Calculated properties

r2SCAN+rVV10 gives Pd(NO3)2·2H2O (space group P21/c) a K/G of 2.27, a longitudinal sound velocity of 3.79 km s⁻¹, a transverse sound velocity of 1.99 km s⁻¹, a mean sound speed of 2.23 km s⁻¹, a Debye characteristic temperature of 311 K and a κ_min of 0.95 W m⁻¹ K⁻¹.

DFT (r2SCAN) predicts that Ta4AlC3 (space group P63/mmc) has a reflectivity for light of wavelength 450 nm of 42 %, a reflectivity for light of wavelength 550 nm of 47 %, a reflectivity for light of wavelength 633 nm of 56 % and a reflectivity for light of wavelength 650 nm of 57 %.